First-principles data

1. B20 MnSi (space group P2$_{1}$3, No. 198), (100) surface plane: r²SCAN (remark: on (100), O next to Mn, H to Mn and Si) H$_{2}$O dissociation barrier starting from the gas-phase molecule at the r2SCAN level 0.33 eV, r2SCAN H$_{2}$O* dissociation barrier 1.02 eV, transition-state (TS) energy for H$_{2}$O splitting at the r2SCAN level 0.33 eV
2. CsSi$_{27}$Sb$_{3}$ (space group P$\bar{3}$1m, No. 162): r²SCAN average surface energy of the equilibrium crystal shape 0.30 J/m², largest {hkl} Wulff area fraction 80 %, degree of flatness of the equilibrium particle shape 7.25, degree of elongation of the equilibrium particle shape 1, degree of sphericity of the equilibrium crystal habit 0.51, formation energy of a 5 nm nanoparticle 0.109 eV/atom